Computed values

Q: What does DFT (r2SCAN) give for calcium thiocyanate (space group P21/c)?
A: The formation enthalpy is -0.48 eV/atom.